Calculated properties

[r²SCAN] Ba23Ca17O40 (P3), NM calculation: cell volume per atom = 19 Å³ per atom
[r2SCAN+rVV10] Hg2Ag2GeO5 (C2): cell volume per atom = 15 Å³ per atom
[r2SCAN+rVV10] ZrRhTe4 (P-3m1): cell volume per atom = 27 Å³ per atom
[r²SCAN] In3ScO3 (C2/m): cell volume per atom = 17 Å³ per atom